{"formula": "Ga4Pt(100) surface", "sg": "P4/mmm", "xc": "r2SCAN", "work function φ [eV]": 4.2}
{"formula": "magnesium-doped InAs containing 47 mol% GaAs, with a dopant concentration of 10^16.1 cm⁻³, after growth in 10^−1 bar of hydrogen at 500 °C and anion share 0.2 followed by annealing at 400 °C", "xc": "VASP (PBEsol)", "log₁₀ of the hole density in cm⁻³": 18.05, "E_A − E_V [eV]": 0.0173, "dopant supersaturation [eV]": -0.491}
{"formula": "Na3NO4", "sg": "P-42_1c", "xc": "r2SCAN", "total magnetic moment per atom [μB per atom]": 0.0}
{"formula": "WS2 with 10^19.8 tantalum dopant atoms per cubic centimetre, synthesized at 1100 °C with the anion share set to 0.3", "xc": "Our DFT code (r²SCAN)", "log₁₀ of the hole density in cm⁻³": 19.80, "dopant supersaturation [eV]": -0.664}
{"formula": "NpGe3", "sg": "P4/mmm", "xc": "r2SCAN", "average volume per atom [Å³/atom]": 19}
{"formula": "Al2Ir3La", "sg": "P6/mmm", "xc": "PBE", "heat of formation [eV per atom]": -0.8}
{"formula": "K4TeI2", "sg": "P-3m1", "xc": "r²SCAN+rVV10", "total magnetic moment per atom [μB per atom]": 0.0}
{"formula": "Ta2Ba3O8", "sg": "R-3m", "xc": "r2SCAN", "total magnetic moment per atom [μB per atom]": 0.0}
{"formula": "Cu3PS4", "sg": "I-42m", "xc": "r²SCAN+rVV10", "heat of formation [eV per atom]": -0.4}
{"formula": "CsSbO2(110) surface", "sg": "C2/c", "xc": "r²SCAN+rVV10", "surface energy [J/m2]": 0.3}
{"formula": "Pd5InP", "sg": "P4/mmm", "case": "(001) surface", "xc": "RPBE", "ΔE_C (RPBE) [eV]": 3.19, "adsorption energy of CH3 calculated with the RPBE functional [eV]": 1.12, "ΔE(*C) − ΔE(*CH3) (GGA-RPBE) [eV]": 2.06}
{"formula": "ScAl3SiC4", "sg": "P3m1", "xc": "r2SCAN", "total magnetic moment per atom [μB per atom]": 0.0}